First-principles data

formula, symmetry, system, method, remark, defect formation enthalpy ΔH_f [eV]
Ca₂ZnN₂, I4/mmm, "neutral Zn-on-Ca antisite defect, 25-atom supercell, elemental reference states", PBE, doubtful: it includes the strain energy of another functional's geometry, 2.85
GeSb2Se2Te2, R3m, "neutral Te vacancy (3-fold site), 28-atom cell, from the pure elements", rVV10, -, 1.40
Cd₂SeSO₈, Pm, "neutral Cd vacancy (site 2 of 2), 24-atom supercell, elemental reference states", WC, doubtful: it includes the strain energy of another functional's geometry, 5.84
Al₃As₂Sb, Cm, "neutral Sb-on-Al antisite defect (next to 3 As and 1 Sb), 30-atom supercell, elemental reference states", PBE, -, 2.05
ordered MoS₀.₅Se₁.₅, P3m1, "neutral S-on-Mo antisite defect (next to 3 S and 3 Se), 24-atom supercell, elemental reference states", PET-OMat-S+D3(BJ) (machine-learned potential), -, 5.26
NbSSe, P-6m2, "neutral S vacancy, 24-atom supercell, elemental reference states", MACE-MPA-0 (machine-learned potential), doubtful: it includes the strain energy of another functional's geometry, 2.47
Zr₅Al₂C₃, R-3m, "neutral Al vacancy, 30-atom supercell, elemental reference states", PBE, doubtful: it includes the strain energy of another functional's geometry, 2.47
ordered AlP₀.₄As₀.₆, R3m, "neutral P vacancy (site 2 of 2), 40-atom supercell, elemental reference states", SevenNet-l3i5 (machine-learned potential), -, 3.90
SnGe₁₀Si, Pm, "neutral Ge vacancy (site 10 of 10), 24-atom supercell, elemental reference states", LDA, -, 1.91
Li₁₆Nb₂N₈O, R-3, "neutral N interstitial, 27-atom supercell, elemental reference states", PBEsol, doubtful: it includes the strain energy of another functional's geometry, 1.52
ordered CdS₀.₅Se₀.₅, R3m, "neutral S-on-Se antisite defect (site 2 of 2), 32-atom supercell, elemental reference states", LDA, doubtful: it includes the strain energy of another functional's geometry, -0.14
SrTiO₃, P4mm, "neutral O vacancy (4-fold site), 40-atom supercell, elemental reference states", PW91, doubtful: it includes the strain energy of another functional's geometry, 5.08
Al₂NP, R-3m, "neutral Al vacancy, 28-atom supercell, elemental reference states", MACE-MPA-0 (machine-learned potential), -, -0.76
CuAl₆, C2/m, "neutral Cu vacancy, Al-rich limit, 35-atom supercell", PBEsol, -, 0.69
HfZrCN, R3m, "neutral O in an interstitial position, 28-atom supercell, elemental reference states", SevenNet-l3i5 (machine-learned potential), -, -0.86
AgCu₇O₄, C2/m, "neutral Ag-on-Cu antisite defect (site 4 of 4), 36-atom supercell, elemental reference states", LDA, doubtful: it includes the strain energy of another functional's geometry, 0.43